Formula	Symmetry	Theory	Remark	Formation energy from the elements [eV/atom]	lab value
Ga3PAs2	C2/c	LDA	doubtful: it includes the strain energy of another functional's geometry	-0.06	-
Na3P	Pm-3m	MACE-MPA-0 (machine-learned potential)	-	-0.24	Na3P (Na3As type, P63/mmc): formation enthalpy = -32 kcal/mol
MnFePtNi5	Amm2	MACE-MPA-0 (machine-learned potential)	-	-0.16	-
K2ZrF4Br2	I4/mmm	HSE06	-	-3.01	-